Simulation summary

Formula & Space group & Method & Remark & net magnetic moment μ [μB per atom] \\
\hline
ordered In₀.₅Al₀.₅Te & I4cm & r2SCAN+rVV10 & - & 0.00 \\
Nb2WAu2 & P4/nmm & r2SCAN & - & 0.00 \\
Ba₂FeNbO₆ & Fm3̄m & r2SCAN+U & - & 0.00 \\
BaAuH3 & P4/mbm & r2SCAN & - & 0.00 \\
Tl₂PdSe₂ & Pbam & r2SCAN & - & 0.00 \\
Hg3ZnTe2Cl4 & P63mc & r2SCAN+rVV10 & - & 0.00 \\
Cs₂AgCrBr₆ & Fm3̄m & r2SCAN+rVV10 & - & 0.00 \\
OsIrBe₂ & Fm3̄m & PBE & - & 0.00 \\
MnCrTi2O6 & P1 & r2SCAN+U & - & 0.10 \\
Fe₂IrTcO₈ & P2 & HSE06 & - & 0.00 \\
ScNiPb & Pnma & r2SCAN & - & 0.00 \\
K₆Fe₂O₅ & Cm & r2SCAN & - & 0.00 \\
Cs₃Sb & P6₃/mmc & PBE & - & 0.00 \\
POCl₃ & Cmc2₁ & rev-vdW-DF2 & - & 0.00 \\
LiSrBi & F-43m & r2SCAN & - & 0.00 \\
Cr₄NiAs₅ & C2 & r2SCAN & - & 0.61 \\
Li₃AlSe₃ & Cm & HSE06 & - & 0.00 \\
SmHS₂ & P2₁/m & r2SCAN & 4f moments left out & 0.00 \\
LiTaTeO₆ & P2₁ & r2SCAN & - & 0.00 \\
NbMoTe & P4/nmm & r2SCAN+rVV10 & - & 0.00 \\
monoclinic Li₂CO₃ & - & r2SCAN0 & - & 0.00 \\
CrAsO4 & Imma & r2SCAN+U & the magnetic order is undecided & 0.17 \\
ZrVSi & P4/nmm & PBE & - & 0.00 \\
defect chalcopyrite HgGa₂Te₄ & - & r2SCAN+rVV10 & - & 0.00 \\
SrScO(BO₃) & Pnma & r2SCAN & - & 0.00 \\
modderite (CoAs) & - & r2SCAN+rVV10 & - & 0.17 \\
RhPd8Pb & Amm2 & PBE & - & 0.00 \\
Fe₂As₂O₇ & C2 & r2SCAN+U & - & 0.00 \\
K₂NiPt₂S₄ & Fmmm & r2SCAN+rVV10 & - & 0.00 \\
CsLa₂I₅ & P4/mbm & r2SCAN+rVV10 & - & 0.00 \\
Mg₂Ni₃P & R3̄m & r2SCAN & - & 0.00 \\
Li₂BeGeO₄ & Pc & r2SCAN & - & 0.00 \\